Simulation summary

post-perovskite CaPtO₃ was studied in hybrid DFT (HSE06), where its theoretical direct band gap equals 3.154 eV. rhombohedral Pb₄ZnS₅ (space group #166) was studied in hybrid DFT (HSE06), where its theoretical direct band gap equals 0.893 eV. SnGe5SeTe5 (space group Cm) was studied in hybrid DFT (HSE06), where its theoretical direct band gap equals 0.850 eV. Within evGW@r²SCAN, cubic BaSnF₆ (space group #225) (biaxially strained by +1.6% in the (111) plane, cell otherwise fixed) is found to have a theoretical direct band gap of 11.79 eV. Within DFT (r2SCAN), Na2TlCl5 (space group I4mm) is found to have a theoretical direct band gap of 2.677 eV. Within evGW0@r²SCAN, monoclinic CsAlS₂ (space group #15) (-2.25% axial strain in the [010] direction) is found to have a theoretical direct band gap of 5.677 eV. Within r²SCAN0, C10H14O4Pt (space group P-1) (-1% biaxial strain in the (001) plane) is found to have a theoretical direct band gap of 4.543 eV. trigonal Ba₃As₂S₈ (space group #164) (-0.75% equibiaxial strain in (0001)) was studied in DFT (PBEsol), where its theoretical direct band gap equals 0.840 eV. Within DFT (r2SCAN), trigonal ordered Hg₀.₃₇₅Zn₀.₆₂₅S₀.₈₇₅Se₀.₁₂₅ (space group #156) is found to have a theoretical direct band gap of 0.744 eV. tetragonal BaAu₂O₂ (space group #141) was studied in DFT (LDA), where its theoretical direct band gap equals 1.507 eV. CsNaInBi (space group R3m) was studied in optB86b-vdW, where its theoretical direct band gap equals 0.695 eV. monoclinic SnS (space group #11) (+1% equibiaxial strain in (001)) was studied in TASK, where its theoretical direct band gap equals 1.605 eV. When unstrained SnS (orthorhombic, Pnma) is measured, the smallest direct gap is 1.3 eV. rhombohedral HgIn₄P₄Te (space group #160) was studied in hybrid DFT (HSE06), where its theoretical direct band gap equals 0.352 eV. monoclinic S₂I (space group #12) was studied in evGW0@r²SCAN, where its theoretical direct band gap equals 1.668 eV. La2TaNbO8 (space group C2) (-1.6% biaxial strain in the (100) plane) was studied in GW (G0W0@HSE06), where its theoretical direct band gap equals 6.094 eV. Within r²SCAN+D3(BJ), monoclinic AlSF (space group #11) is found to have a theoretical direct band gap of 4.756 eV. C17H22B10 (space group P-1) (at 0.5 GPa) was studied in HSE06+D3(BJ) (remark: doubtful: the cell isn't fully relaxed), where its theoretical direct band gap equals 2.799 eV and its direction-averaged hole mass m_h (harmonic mean) equals 3.984 mₑ. Within hybrid DFT (HSE06), monoclinic Sn₃Pb₃STe₅ (space group #8) (-1.6% equibiaxial strain in (001)) is found to have a theoretical direct band gap of 0.641 eV, an E_strained − E_unstrained of 3.252 meV atom⁻¹ and a half-trace of the in-plane stress tensor (compression negative) of -1.147 GPa. Within rev-vdW-DF2, monoclinic PbC₂O₄ (space group #15) (in the unit cell of SnC₂O₄) is found to have a theoretical direct band gap of 2.893 eV. tetragonal ordered GaAs₀.₂Sb₀.₈ (space group #82) (+1.5% equibiaxial strain in (110)) was studied in DFT (r2SCAN), where its theoretical direct band gap equals 0.191 eV. In the lab, unstrained GaAs0.2Sb0.8 (alloy, F-43m) shows a band gap of 0.68 eV (polycrystal, 300 K, optical). Within hybrid DFT (HSE06), rhombohedral Ga₄Al₃As₇ (space group #146) is found to have a theoretical direct band gap of 2.002 eV. triclinic ordered AlTeBr₀.₂₅Cl₀.₂₅I₀.₅ (space group #1) was studied in B3LYP, where its theoretical direct band gap equals 3.249 eV. ZrSn2S3Se3 (space group Cm) was studied in r²SCAN+D3(BJ), where its theoretical direct band gap equals 0.920 eV. Within hybrid DFT (HSE06), monoclinic ZrMnO₄ (space group #14) is found to have a theoretical direct band gap of 2.358 eV and a maximum spin magnetic moment on a single atom of 2.943 Bohr magnetons. wurtzite-derived Mg₂PN₃ (biaxially strained by +2.4% in the (100) plane, cell otherwise fixed) was studied in hybrid DFT (HSE06), where its theoretical direct band gap equals 5.676 eV, its direction-averaged hole mass m_h (harmonic mean) equals 1.131 mₑ, its E_strained − E_unstrained equals 13.67 meV atom⁻¹ and its half-trace of the in-plane stress tensor (compression negative) equals 8.388 GPa. Within M11, Cs2KRbMg2Cd2Sb4 (space group Fmm2) (-1.2% uniaxial strain along [100]) is found to have a theoretical direct band gap of 4.845 eV. Within TASK, monoclinic ordered As₂Te₁.₅S₁.₅ (space group #8) (+2.4% equibiaxial strain in (001)) is found to have a theoretical direct band gap of 1.162 eV. monoclinic AlNbO4 (space group C2/m) (+1.5% uniaxial strain along [010]) was studied in evGW0@PBEsol, where its theoretical direct band gap equals 6.396 eV. Within rVV10, GeH3Cl (space group Cmc21) (+2% biaxial strain in the (001) plane) is found to have a theoretical direct band gap of 4.364 eV. monoclinic AuCl₃ (space group #14) (uniaxial strain ∥ [100]: -1.5%, transverse dimensions constant) was studied in r²SCAN+D3(BJ), where its theoretical direct band gap equals 1.467 eV. Ga4AlAsP4 (space group Imm2) (+6.75% shear strain between [100] and [010]) was studied in SCAN+rVV10, where its theoretical direct band gap equals 1.524 eV. α-Bi2O3 (space group P21/c) (-2% uniaxial strain along [100]) was studied in evGW0@r²SCAN, where its theoretical direct band gap equals 3.610 eV. In experiments on unstrained Bi2O3 (β, tetragonal, P-421c), the band gap is 2.58 eV.